Simulation summary

[PBEsol ΔSCF on r²SCAN geometries] rock-salt MgO, complex formed by an Al dopant on a Mg site and a Na dopant on a Mg site, charge 0, atom: Na with 6 O at 2.21 to 2.22 Å, part of the defect (remark: such values missed their lab check, which had only other elements): Na 1s XPS chemical shift vs. Na on the Mg site (q = -1) = 0.40 eV